DFT results

ZrNiIn (P-62m, hexagonal)
functional: r²SCAN+rVV10
volume: 17.5 Å³ per atom

CsCl-type MgPd (Pm-3m, cubic)
functional: r²SCAN, from the optical spectrum
plasma energy of the free electrons: 7.85 eV

Rb5TaCu2P4 (P-1, triclinic)
functional: r2SCAN
density: 4.04 g/cm³
energy above competing phases: 22 meV/atom
cohesive energy: 3.25 eV/atom

CsClF2 (P4/mmm, tetragonal)
functional: HSE06
theoretical least direct gap: 4.97 eV

Ni3CdGaS2 (R-3m, rhombohedral)
functional: r2SCAN
formation energy: -0.45 eV per atom

RhI2Cl (Cmc21)
functional: r²SCAN+rVV10
mean electron effective mass: 1.74 electron masses

α-SrCN2
functional: r2SCAN
formation energy: -0.98 eV per atom
observed: SrCN2 (phase not stated): formation enthalpy -72.5 kcal/mol (298 K)

beta-ZnC2O4
functional: r²SCAN+D4
density: 3.58 g/cm³
energy above competing phases: 84 meV/atom

La2RuCuI (R3m, rhombohedral)
functional: r2SCAN
spin polarisation of the current, negative for the minority spin: 0.0 %
lowest plasma frequency of any direction: 1.72 eV
highest plasma frequency of any direction: 2.10 eV
resistivity times mean free path: 32.4 10⁻¹⁶ Ω m²
resistivity times mean free path, along the best axis: 29.3 10⁻¹⁶ Ω m²
resistivity times mean free path, along the worst axis: 41.1 10⁻¹⁶ Ω m²

Li2Cd2Zn (R-3m)
functional: PBEsol
density: 6.06 g/cm³
states at Fermi level: 0.28 per eV per atom

PdPtCuBe (P4/nmm, tetragonal)
functional: r2SCAN
formation energy: -0.46 eV per atom

LaAs2 (P1, triclinic)
functional: r²SCAN+rVV10
density: 6.35 g/cm³
energy above competing phases: 6 meV/atom
cohesive energy: 4.70 eV/atom
observed: LaAs2 (high-temperature LaAs2 type (above 750 C), C2/c): density 6.389 g/cm³ (B2/b setting, gamma = 135.16 deg, X-ray diffraction)